Computed values

Compound, Space group, System, Theory, Remark, Result, experiment
InSbSe, C2/m, -, G0W0 with spin-orbit coupling, -, calculated band gap 1.60 eV, -
N₈Si₅Sr₂, Pmn2₁, -, "HSE06 with spin-orbit coupling where it matters, over all directions", -, mean electron effective mass 0.79 m_e, -
GeNbOs, F4̄3m, -, DFT (r2SCAN), -, calculated band gap 0.00 eV, -
Al₆CoFe₅, P2/m, -, DFT (r2SCAN), the magnetic order is undecided, largest atomic moment 2.22 μB; magnetisation 0.00 T; size of the spin polarisation at Fermi level 0.00 %; lead of parallel spins over the best other order -2 meV per magnetic atom, -
InO₄Ta, C2/m, -, DFT (r2SCAN), -, depth of the self-trapped hole's level 1.85 eV; hole self-trapping energy 0.691 eV, -
Cu₁₆Ge₈Hg₇S₃₂Zn, Cm, -, r2SCANh, -, density 5.39 g/cm³; energy above competing phases 3 meV/atom, -
LaCu2, P6/mmm, -, DFT (r2SCAN), -, density 7.13 g/cm³; energy above competing phases -32 meV/atom; cohesive energy 4.10 eV/atom; states at Fermi level 0.58 per eV per atom, -
GeIrLa₂, P2₁/m, -, DFT (r2SCAN), -, volume 25.9 Å³/atom, -
AlFe₄, I4/m, -, DFT (r2SCAN), -, net magnetic moment 2.03 μB/atom, -
pyrochlore Ir₂Nd₂O₇, -, (111) surface plane, DFT (r2SCAN), "on the first side of (111), C next to Ir, H to Ir and O", barrier to splitting adsorbed CH4 in r2SCAN 0.80 eV; barrier to splitting gaseous CH4 in r2SCAN 0.539 eV; transition-state energy for splitting CH4 in r2SCAN 0.54 eV, -
Gd2BiO2, I4/mmm, (103) surface, DFT (r2SCAN), -, work function 3.31 eV, -
wurtzite-stannite Cu₂MgSe₄Si, -, -, r2SCANh, -, calculated least direct gap 2.06 eV; calculated band gap with spin-orbit coupling 2.04 eV; density 4.68 g/cm³; energy above competing phases -8 meV/atom, "density = 4.676 g/cm³ (orthorhombic, single crystal, calculated from X-ray cell)"
RbYO2, R-3m, -, r2SCAN+rVV10, -, density 5.08 g/cm³; energy above competing phases -133 meV/atom; cohesive energy 5.74 eV/atom, -
orthorhombic FeGdO₃, -, -, DFT (r2SCAN), -, bulk modulus 190 GPa, "bulk modulus = 182 GPa (FeGdO3-type perovskite, isothermal, from high-pressure compression)"
Bi₂In₅Te, I4/mcm, (101) surface plane, r2SCAN+rVV10, perhaps lowered by a distortion, surface energy 0.44 J/m2, -
Cu₈O₁₆Sr₇Zn, Cm, -, r2SCAN+U, -, bulk modulus 111 GPa, -